amorphous Al2O3 with 7.2 OH per nm², reaction O-H* + MoO2Cl2 → O-MoO2Cl* + HCl at a full inhibitor layer of pivalic acid (bound by tBuCOOH + OH* → C5H9O2* + H2O; 3.6 per nm²), 1.11 nm² cell, gas at 10 Pa; transition-state theory on HSE06-D3(BJ)//r2SCAN+rVV10 (remark: not checked against measurements; a higher saddle may lie on the way; from a constrained structure, not a true saddle; one patch of a glass that a learned potential made; the slab has a lower form; the true top may be higher; with estimated vibrations); Arrhenius activation energy referenced to the adsorbed state at 400 °C: 2.79 eV; log10 k_fwd (k_fwd in s⁻¹, adsorbed reactant) at 400 °C: -8.6; base-10 logarithm of the reactive sticking coefficient, 400 °C: -23.2